Calculations on Rb₃LiSb₄O₁₂ in R3 with r2SCAN yield a formation energy of -1.75 eV per atom.
With PBE, we obtain for PrRe₄B₄ in P4₂/n a formation energy of -0.31 eV per atom.
With r2SCAN, we obtain for IrSi2 in Fm-3m a formation energy of -0.53 eV per atom.
With r²SCAN+rVV10, we obtain for Tl2Cu2TiS4 in P42/mcm a formation energy of -0.83 eV per atom.
With r²SCAN+U, we obtain for NiCrF₆ in I4/m a formation energy of -2.50 eV per atom.
Calculations on InZrF5 in P4mm with PBE yield a formation energy of -3.15 eV per atom.
With r²SCAN0, we obtain for tetragonal Ruddlesden-Popper Sr3Hf2O7 in I4/mmm a formation energy of -3.54 eV per atom.
With r²SCAN+rVV10, we obtain for ZnGaSbTe in P3m1 a formation energy of -0.35 eV per atom.